r2SCAN+rVV10 predicts that HNMe2 adsorbed on bare hexagonal La2O3(0001) (undissociated, 0.83 molecules/nm²) has a d_min(N_ads-La_surf) of 2.72 angstrom.